Computed values

PBEsol gives Al$_{3}$As$_{4}$Ca$_{4}$GaO$_{4}$ (P1) a static ε$_{r}$ of 13.6.